DFT results

crystal	case	functional	remark	result
Ti(0001) with subsurface interstitial S	1.9 S atoms/nm², most stable site 2.15 to 4.3 Å deep	rev-vdW-DF2	magnetic, but relaxed without spin	maximum host-atom displacement 0.43 angstrom; host-lattice strain energy 1.00 eV
F_ad on NiSi(010) (mixed Ni/Si termination)	axes b < a < c, the most weakly bound atom of an adsorbed layer of 5.2 F atoms/nm² (3 per cell), with the others left on the surface, most stable site	rev-vdW-DF2	-	maximum host displacement Δr_max due to all F atoms in the cell 0.16 angstrom; total host strain energy E_strain from all F atoms in the cell 0.24 eV